Computed values

Formula & Case & Method & Remark & ΔE$_B$(Ga 1s, initial state) with respect to the pristine-film Ga average [eV] & Ga 1s binding energy shift in the initial-state approximation, relative to the same atom without the defect [eV] \\
\hline
low-density non-crystalline InGaZnO$_4$ (mass density 5.24 g/cm³) & Ga atom (bonded to 4 O; 3.98 Å from the defect) at an O vacancy (charge +2; the missing O was bonded to 1 In, 1 Ga and 1 Zn; nearest metals In at 2.5 Å, Zn at 2.7 Å, Ga at 2.8 Å, Zn at 3.0 Å and In at 3.1 Å) & DFT-r2SCAN & not checked against measurements; a learned potential made the glass; without the cell's charged background, about 0.2 eV higher per unit of positive charge; with the core hole its sign may differ & 0.17 & 0.09 \\
amorphous Ga2O3 & Ga atom (bonded to 5 O; to 4 O without the defect; 3.87 Å from the defect) at an O vacancy holding one H (charge -1; as H on metal; the missing O was bonded to 3 Ga; nearest metals Ga at 1.6 Å, Ga at 1.9 Å, Ga at 2.4 Å, Ga at 3.2 Å and Ga at 3.5 Å) & DFT-r2SCAN & not checked against measurements; a learned potential made the glass; metals trap two of the electrons, and in HSE06 such forms are almost never as stable as charge +1; without the cell's charged background, about 0.2 eV higher per unit of positive charge; with the core hole its sign may differ & -0.55 & -0.18 \\